Calculated properties

crystal; system; method; remark; result
cleavage of the Si–O bond by aqueous OH⁻ in the Si(OH)F2-OSiH3 cluster model of SiO2; associative alternative to the lowest reaction path identified, at 1 M etchant with 6 more explicit waters; PBE0-D3(BJ)/SMD//B3LYP-D4; this method missed its lab check; Gibbs energy barrier at 25 °C (largest rise from the reactants or any minimum reached first) 54.5 kJ/mol
surface reaction Ir(acac)3(ads) → Ir(acac)2(ads) + acac(ads) on Ir(211) at an initial B coverage of 2.2 nm⁻²; 1.82 nm² cell, acac: acetylacetonate; optB88-vdW//rev-vdW-DF2; "the same calculation in rev-vdW-DF2 missed its lab check on clean surfaces' barriers; DFT didn't follow the whole path; the clean surface's value is doubtful"; energy of the transition state less that on the clean surface, both relative to the gas -0.23 eV